GGA-PBE gives a (100)-oriented Fe2YB2 surface [I4/mmm, tetragonal] (3.6 Å slab) a mean distance to the nearest neighbour of 2.018 Å, a distance between the film's outermost nuclei of 2.741 Å and a shortest distance between two atoms of 1.718 Å.
GGA-PBE gives a neutral Sb vacancy (next to 1 Ga and 3 In) in In2GaAlSb4 [R3m] (32-atom cell, from the pure elements) (remark: doubtful) a defect formation energy of 1.99 eV.
GGA-PBEsol predicts that a neutral vacancy on the copper sublattice (V_Cu) (13-fold site) in CuMg [P4mm, tetragonal] (Cu-rich environment, 24 atoms per supercell) has a defect formation energy of 0.85 eV.
GGA-PBE gives neutral hydrogen at an interstitial site (H_i) in ordered Mg0.5Zn0.5F2 [Cmmm, orthorhombic] (-2% biaxial strain in the (001) plane ({001} in the parent tetragonal cell), 24-atom supercell) a largest shift of a host atom of 0.268 Å.
GFN1-xTB (tight binding) gives CSi7 [Amm2] a density of states within about 0.4 eV of the Fermi level of 0.179 states/eV per atom.
Experimentally, MgSiO3 (enstatite, Pbca) has a band gap of 8.8 eV (300 K, normal-incidence specular reflectance). r²SCAN predicts that akimotoite (MgSiO3) [R-3] has a computed smallest direct gap of 6.753 eV.
LDA gives the (100) surface of RhCuAl4 [I422] (5.9 Å film) a surface energy of 1.79 J/m².
MACE-MPA-0 (machine-learned potential) gives Si4C2SnGe [Pm, monoclinic] a volume of 16.8 Å³ per atom.
GGA-PBE predicts that Pt4Bi7Sb [R3] has an energy of formation of -0.26 eV per atom.
HSE06@PBE predicts that the (100) surface of Zn4Se2TeS [I-42m] (8.5 Å film) has an ionization potential of 4.97 eV.
B3LYP predicts that a (100)-oriented TiZrSr2O6 surface [I4/m, tetragonal] (11.2 Å slab) has an ionization potential of 7.27 eV.
PBEsol+D3 predicts that Cd substituting for In (site 6 of 6) in In3As2Sb [P1] (1 in 12) (remark: doubtful: it includes the strain energy of another functional's geometry) has a substitution energy of 0.63 eV.